First-principles data

A Cd_{Tl} center in monoclinic Tl2TeCl2Br4 (C2/m) (substituted fraction x = 1/8) was studied in MS1, where its calculated widest band gap in the vicinity of the Fermi level equals 1.732 eV and its calculated HOMO-LUMO energy gap ΔEHL equals 0.000 eV. A neutral F interstitial in SrCuNiF6 (C2) (27-atom cell) was studied in HSE06 (remark: doubtful), where its calculated widest band gap in the vicinity of the Fermi level equals 2.282 eV. Within r²SCAN+D3(BJ)-ATM, Bi substituting for Nb in KNbO3 (Amm2) (1 in 6) is found to have a calculated widest band gap in the vicinity of the Fermi level of 1.832 eV and a calculated HOMO-LUMO energy gap ΔEHL of 1.832 eV. Within LC-ωPBE, a Sn_{Pb} center (site 1 of 3) in trigonal Pb6S2Se3Te (P-3m1) (substituted fraction x = 1/24) (remark: doubtful: the cells may differ in a second way, such as a distortion that only some of them made, so their differences needn't come from the stated change) is found to have a calculated widest band gap in the vicinity of the Fermi level of 4.711 eV and a calculated HOMO-LUMO energy gap ΔEHL of 4.711 eV.